Computed values

With ωB97X-D3(BJ), we obtain for the gas-phase reaction Ru(tmm)(CO)2 + SiH(OSiH3)3 → RuH(Si(OSiH3)3)(tmm)(CO)2 (second reactant: a molecular model of a hydride; surface modeled: silica; tmm: trimethylenemethane) (remark: a species has a lower, rearranged form; the bond is only partly broken in the product) a ΔS_r(T = 298 K, P = 1 bar) of -201.1 J/(mol K) and a vibrational zero-point term in Δ_rH of 5.7 kJ/mol.
Calculations on an ordered monolayer of the alcohol C12H26O (R-OH → RO* + H*, R = dodecyl, H* on a surface anion) on bare α-Al2O3(0001) (3.41 molecules per nm², 2 per cell) with optB88-vdW on rev-vdW-DF2 geometries (remark: this kind of calculation missed its lab check; such changes were mostly too negative) yield a ΔΦ (vacuum level shift, no band bending) of 1.03 eV.